Simulation summary

Calculations on 3C-SiC (F-43m) with In on 3.7% of the C sites (1.8×10²¹ cm⁻³) (periodic array of neutral dopants, at the undoped r2SCAN lattice, no spin-orbit coupling) with HSE06 on r2SCAN geometries (remark: not checked against measurements) yield an atom-projected weight of In at the conduction band edge E_C of 7.3 % and a CBM spin splitting (minority − majority) of 0.017 eV.

Calculations on In-substituted 4H-SiC (P63mc, 2.08% of C atoms replaced, dopant density 1.0×10²¹ cm⁻³) (periodic supercell, dopant charge state q = 0, h site next to 4 Si, undoped r2SCAN cell parameters, site point group 3m, SOC not included) with LAK on r2SCAN geometries (remark: not checked against measurements; another form is close in energy, and other methods may prefer it) yield an atom-projected weight of In at the conduction band edge E_C of 3.6 % and a CBM spin splitting (minority − majority) of 0.016 eV.